Calculated properties

With LAK + Landauer transport, we obtain for the Mo/O/Mo sandwich with bcc (001) leads and an O coverage of 3.4 atoms/nm² (bottom-up layer sequence, 0° between close-packed rows) (remark: the same calculation in r2SCAN missed its lab check on sharp joins of pure metals; an idealized interface) a specific resistance (resistance × area) of 0.377 fΩ m², a mean electron reflection probability of 31.3 % and a Landauer–Büttiker conductance per unit area of 0.8298 ×10¹⁵ S/m².